Simulation summary

Cu(111) surface, no adsorbates or surface termination groups, reaction BH3 → BH2* + H* (dissociative adsorption), 0.88 nm² supercell by r²SCAN+rVV10 → Bader charge of the reacting Cu atom at the transition state 0.06 e, Bader charge of the reacting B atom at the transition state 0.99 e, Bader charge of the reacting H atom at the transition state -0.25 e